Simulation summary

Q: What does transition-state theory on optB88-vdW//r2SCAN+rVV10 give for the reaction O-[C2H6ClSi]* + MoO2Cl2 → O-MoOCl2(O[C2H6ClSi])* at a full inhibitor layer of dichlorodimethylsilane (bound by SiMe2Cl2 + H* → SiC2H6Cl* + HCl; 2.8 per nm²) on amorphous SiO₂ surface bearing 4.1 OH groups per nm² (1.45 nm² periodic slab, gas held at 10 Pa) (remark: not checked against measurements; one patch of a glass that a learned potential made; the slab has a lower form; with estimated vibrations)?
A: The lg(k/s⁻¹) for the reaction starting from the adsorbed state, 400 °C is 0.3.

Task: estimate the transition-state theory on ωB97M-V//r2SCAN+rVV10 result for the reaction O-[C3H9Si]* + Ru(EtCp)2 → O-Ru(EtCp)* + [C3H9Si]EtCp (Ru(EtCp)2 = bis(ethylcyclopentadienyl)ruthenium) at a full inhibitor layer of (dimethylamino)trimethylsilane (bound by SiMe3(NMe2) + H* → SiC3H9* + C2H7N; 2.0 per nm²), less one molecule per cell, on β-Si₃N₄(0001) surface with OH and NH densities of 6.0 and 6.0 nm⁻², respectively (1.50 nm² periodic slab, gas held at 10 Pa) (remark: not checked against measurements; from a constrained structure, not a true saddle; the slab has a lower form; with estimated vibrations).
Answer: lg(k/s⁻¹) for the reaction starting from the adsorbed state, 250 °C -44.1